DFT results

1. Ca2LaTaO6 in R-3: SOGGA (remark: without LO-TO splitting) highest phonon wavenumber at q = 0 (without LO–TO splitting) 757 cm⁻¹
2. MgCu2O3 in Pmmn, +4.5% shear strain between [100] and [001]: DFT (LDA) near-Fermi-level density of states (DOS, window half-width ≈ 0.4 eV) 0.360 states/eV per atom
3. TaRuPt4 in F-43m: DFT-HSE06 softest optical mode frequency at q = 0 (negative if unstable) -55.91 cm⁻¹
4. Ti2ZnGa in P4/mmm, +1.2% biaxial strain in the (001) plane: DFT-r2SCAN lattice parameter a 4.051 Å, unit-cell edge length c 3.765 Å, theoretical density 6.204 g/cm³, mean distance to the closest neighbouring atom 2.765 Å, shortest Zn nearest-neighbour distance 2.765 Å, longest Zn bond length in the first coordination shell 2.864 Å